Simulation summary

| formula | space group | system | functional | remark | result |
|---|---|---|---|---|---|
| monoclinic Pd3Ni3Co2Fe2 | Pm | 1:1 superlattice | DFT-PBEsol | - | density 10.06 g/cm³; mean distance to the nearest neighbour 2.481 Å; lattice constant a 4.379 Å; lattice constant b 2.605 Å; lattice constant c 10.54 Å; β of the conventional cell 95.28 ° |
| tetragonal GaRh2Mo | I4/mmm | - | DFT-r2SCAN | - | density of states within about 0.4 eV of the Fermi level 0.756 states/eV per atom |
| monoclinic InScTeSe | Pc | 2:2 superlattice | SG4 | - | volume 26.3 Å³/atom |
| hexagonal SnCuU | P63/mmc | - | rVV10 | doubtful: it includes the strain energy of another functional's geometry | formation energy -0.03 eV/atom |
| CuAgC4N6 | C2/m | 1 + 1 superlattice | SevenNet-0+D3(BJ) (machine-learned potential) | doubtful: it relaxed to a cell whose proportions differ from the given one's by over 8% | highest zone-centre vibration of the computed cell 2360 cm⁻¹ |
| tetragonal SnAgCo2 | P4/mmm | - | DFT (LDA) | - | magnetocrystalline anisotropy per volume (positive for an easy axis) -1.289 MJ/m³; orbital moment of the most magnetic element 0.040 μB; Poisson's ratio (Hill average) 0.353; longitudinal speed of sound in a polycrystal 5.008 km/s; transverse speed of sound in a polycrystal 2.387 km/s; elastic Debye temperature 335.8 K |
| Hf2WAl2Ga | C2/m | - | DFT-HSE06 | - | volume 17.3 Å³/atom |
| orthorhombic Ga3Al3Rh4Ir2 | Pmmm | 1:1 superlattice | PET-OMat-S (machine-learned potential) | - | shear modulus (Hill average) 74.27 GPa; Young's modulus (Hill average) 197.6 GPa; Poisson's ratio (Hill average) 0.331; longitudinal speed of sound in a polycrystal 5.196 km/s; transverse speed of sound in a polycrystal 2.614 km/s; elastic Debye temperature 363.6 K |
| LuOBr | - | freestanding sheet, 2L, θ = 180°, Br atop O | rVV10 | - | ionization potential 7.15 eV |
| D03 W3Ta | - | - | DFT-HSE06 | - | volume 16.2 Å³/atom |
| Sc4Hf2TlIn | P4/mmm | 3 + 3 superlattice | DFT-HSE06 | - | density of states within about 0.4 eV of the Fermi level 0.769 states/eV per atom |
| MgSnO3 | Cmcm | - | SevenNet-0+D3(BJ) (machine-learned potential) | - | volume 11.0 Å³/atom |
| trigonal CdAgNaSeS | P3m1 | 2:2 superlattice | DFT-r2SCAN | - | computed band gap 0.17 eV |
| rhombohedral VTiN2 | R-3m | 2:2 superlattice | DFT-r2SCAN | - | volume 9.1 Å³/atom |
| RbAuC2 | P4/mmm | - | DFT-HSE06 | - | computed band gap 3.00 eV |
| tetragonal NiCoWMo | P4/mmm | 2:2 superlattice | DFT-r2SCAN | - | density of states within about 0.4 eV of the Fermi level 0.666 states/eV per atom; spin polarisation near the Fermi level 24.41 %; largest spin moment on one atom 1.368 μB |